Simulation summary

LiTlO2 (space group I41/amd, #141); AFQMC on cohesion (with the RPA's size correction); cohesive energy from auxiliary-field quantum Monte Carlo: 3.62 eV atom⁻¹; proportion of the cohesion energy arising from correlation effects: 54 %
CsLi2Sb (space group Fm-3m, #225); AFQMC on cohesion (with the RPA's size correction); cohesive energy from auxiliary-field quantum Monte Carlo: 2.19 eV atom⁻¹; proportion of the cohesion energy arising from correlation effects: 56 %
Ca3Al2O6 (space group I4/mmm, #139); AFQMC on cohesion (with the RPA's size correction); cohesive energy from auxiliary-field quantum Monte Carlo: 5.89 eV atom⁻¹; proportion of the cohesion energy arising from correlation effects: 31 %
CaZn2P2 (space group P-3m1); AFQMC on cohesion (with the RPA's size correction); cohesive energy from auxiliary-field quantum Monte Carlo: 3.05 eV atom⁻¹; proportion of the cohesion energy arising from correlation effects: 45.1 %
BaZnO2 (space group P3121, #152); AFQMC on cohesion (with the RPA's size correction); cohesive energy from auxiliary-field quantum Monte Carlo: 4.47 eV atom⁻¹; proportion of the cohesion energy arising from correlation effects: 40 %
SrCa4O5 (space group C2/m, #12); AFQMC on cohesion (with the RPA's size correction); cohesive energy from auxiliary-field quantum Monte Carlo: 5.42 eV atom⁻¹; proportion of the cohesion energy arising from correlation effects: 33 %
LiAl5S8 (space group P-42m); AFQMC on cohesion (with the RPA's size correction); cohesive energy from auxiliary-field quantum Monte Carlo: 4.47 eV atom⁻¹; proportion of the cohesion energy arising from correlation effects: 32.2 %
Ba2ZnTeO6 (space group Fm-3m, #225); AFQMC on cohesion (with the RPA's size correction); cohesive energy from auxiliary-field quantum Monte Carlo: 4.66 eV atom⁻¹; proportion of the cohesion energy arising from correlation effects: 46.1 %
BaZn2O3 (space group Immm, #71); AFQMC on cohesion (with the RPA's size correction); cohesive energy from auxiliary-field quantum Monte Carlo: 4.24 eV atom⁻¹; proportion of the cohesion energy arising from correlation effects: 41.5 %
CaBe2N2 (space group I4/mcm, #140); AFQMC on cohesion (with the RPA's size correction); cohesive energy from auxiliary-field quantum Monte Carlo: 4.969 eV atom⁻¹; proportion of the cohesion energy arising from correlation effects: 33 %
AlAsO4 (space group I-4, #82); AFQMC on cohesion (with the RPA's size correction); cohesive energy from auxiliary-field quantum Monte Carlo: 5.18 eV atom⁻¹; proportion of the cohesion energy arising from correlation effects: 39.1 %
β-Si3N4; AFQMC on cohesion (with the RPA's size correction); cohesive energy from auxiliary-field quantum Monte Carlo: 6.09 eV atom⁻¹; proportion of the cohesion energy arising from correlation effects: 36 %; vs expt.: Si3N4 (hexagonal): cohesive energy 5.93 eV per atom (atomization energy from thermochemical data at 298 K)
Cs2KAsBr6 (space group Fm-3m, #225); AFQMC on cohesion (with the RPA's size correction); cohesive energy from auxiliary-field quantum Monte Carlo: 2.813 eV atom⁻¹; proportion of the cohesion energy arising from correlation effects: 41 %
SrCaAl2Si2N6 (space group P1, #1); AFQMC on cohesion (with the RPA's size correction); cohesive energy from auxiliary-field quantum Monte Carlo: 5.58 eV atom⁻¹; proportion of the cohesion energy arising from correlation effects: 37.3 %
NaSrTeF (space group P4/nmm, #129); AFQMC on cohesion (with the RPA's size correction); cohesive energy from auxiliary-field quantum Monte Carlo: 3.919 eV atom⁻¹; proportion of the cohesion energy arising from correlation effects: 28 %
rock-salt CaO (space group Fm-3m); AFQMC on cohesion (with the RPA's size correction); cohesive energy from auxiliary-field quantum Monte Carlo: 5.52 eV atom⁻¹; proportion of the cohesion energy arising from correlation effects: 32.9 %; vs expt.: cohesive energy 1062.5 kJ/mol (298 K, standard enthalpy of atomisation)
Al2SbP (space group I-42d, #122); AFQMC on cohesion (with the RPA's size correction); cohesive energy from auxiliary-field quantum Monte Carlo: 3.866 eV atom⁻¹; proportion of the cohesion energy arising from correlation effects: 43 %
clinopyroxene MgGeO3 (space group C2/c); AFQMC on cohesion (with the RPA's size correction); cohesive energy from auxiliary-field quantum Monte Carlo: 5.18 eV atom⁻¹; proportion of the cohesion energy arising from correlation effects: 36.4 %
anti-Ruddlesden-Popper Ba4Bi2O; AFQMC on cohesion (with the RPA's size correction); cohesive energy from auxiliary-field quantum Monte Carlo: 3.84 eV atom⁻¹; proportion of the cohesion energy arising from correlation effects: 41.9 %
NaBaBO3 (space group C2/m, #12); AFQMC on cohesion (with the RPA's size correction); cohesive energy from auxiliary-field quantum Monte Carlo: 5.64 eV atom⁻¹; proportion of the cohesion energy arising from correlation effects: 30 %
CuPt-ordered InGaP2 (space group R3m); AFQMC on cohesion (with the RPA's size correction); cohesive energy from auxiliary-field quantum Monte Carlo: 3.544 eV atom⁻¹; proportion of the cohesion energy arising from correlation effects: 48 %
chalcopyrite ZnSiAs2 (space group I-42d); AFQMC on cohesion (with the RPA's size correction); cohesive energy from auxiliary-field quantum Monte Carlo: 3.271 eV atom⁻¹; proportion of the cohesion energy arising from correlation effects: 51 %
Ga2AlAsS3 (space group Cm, #8); AFQMC on cohesion (with the RPA's size correction); cohesive energy from auxiliary-field quantum Monte Carlo: 3.906 eV atom⁻¹; proportion of the cohesion energy arising from correlation effects: 40 %
Ba2OTe (space group P4/nmm, #129); AFQMC on cohesion (with the RPA's size correction); cohesive energy from auxiliary-field quantum Monte Carlo: 4.441 eV atom⁻¹; proportion of the cohesion energy arising from correlation effects: 35 %